We ran r2SCAN+D3(BJ) on C6H10S2 (P21/c) ((001) in-plane biaxial strain of +1.5%, no out-of-plane cell relaxation) and found that its theoretical band gap is 3.74 eV.
When Y2RuZnC (P4/mmm) (+1% equibiaxial strain in (100)) is calculated with PBEsol, the average DOS within approximately ±0.2 eV of the Fermi level is 0.318 states/eV per atom, the strain energy Es is 3.947 meV per atom and the average of the two in-plane principal stresses (tension taken as positive) is 3.365 GPa.
When Mn4GaAlN2 (P-6m2) is calculated with r²SCAN, the average DOS within approximately ±0.2 eV of the Fermi level is 0.537 states/eV per atom, the spin polarization P close to the Fermi level is 9.49 % and the largest local spin magnetic moment μ_spin is 3.202 μB.
We ran PBEsol on La2Zn5Al3 (P-4m2) (pressure: 1.5 GPa) (remark: doubtful) and found that its average DOS within approximately ±0.2 eV of the Fermi level is 0.387 states/eV per atom.